Simulation summary

* YRuIn$_5$ in P4/mmm: DFT-r2SCAN per-atom electron population of the occupied In(5p) states 1.9, In 5p-band center vs. E$_F$ (occupied states) -3.22 eV
* Sr$_3$Ag$_4$Si$_2$ in C2/m: DFT-r2SCAN per-atom electron population of the occupied Ag(4d) states 9.8, Ag 4d-band center vs. E$_F$ (occupied states) -4.94 eV, per-atom electron population of the occupied Si(3p) states 3.8, Si 3p-band center vs. E$_F$ (occupied states) -1.67 eV